Calculated properties

- F-Si(100) surface (2×1, 1 F on each dimer atom), etch step (*O)(*Si)(*SiF)SiF + HF(g) → (*O)(*Si)SiF2 + *SiHF (HF breaking the Si-Si dimer bond; O inserted in one of its back bonds), cell area 1.18 nm²: transition-state theory on r2SCAN+rVV10 (remark: this method missed its lab check on barriers) log10 reaction rate (s⁻¹ per free site, from gas, 1 Torr, 25 °C) -15.8, log10 reaction rate (s⁻¹ per free site, from gas, 1 Torr, 250 °C) -7.7, log10 reaction rate (s⁻¹ per free site, from gas, 1 Torr, 600 °C) -3.2, log10 k (k in s⁻¹, reaction from the adsorbed state, 25 °C) -13.1, log10 k (k in s⁻¹, reaction from the adsorbed state, 250 °C) -2.4, log10 k (k in s⁻¹, reaction from the adsorbed state, 600 °C) 3.3
- α-cristobalite SiO2(101) with 4.9 single Si-OH groups per nm², etch step (*O)3Si(OH) + HBr(g) → (*O)3SiBr + H2O(g) (HBr replacing OH), 1.63 nm² supercell: transition-state theory on RPBE//r2SCAN+rVV10 (remark: r2SCAN+rVV10 missed its lab check on barriers) log10 of the rate per empty site in s⁻¹ for gas-phase reactant at 1 Torr crossing the barrier at 25 °C -18.4, log10 of the rate per empty site in s⁻¹ for gas-phase reactant at 1 Torr crossing the barrier at 250 °C -9.5, log10 of the rate per empty site in s⁻¹ for gas-phase reactant at 1 Torr crossing the barrier at 600 °C -4.7